First-principles data

According to DFT (PBE), AlGa3O6 in R3 (-1.5% biaxial strain in the (0001) plane) has a static relative permittivity of 13.9.
According to DFT (PBEsol), 15R-carborundum (+1.2% biaxial strain in the (0001) plane) has a static relative permittivity of 10.7. Experiment gives unstrained SiC (15R, R3m) a static permittivity of 9.66 (in the basal plane, 300 K).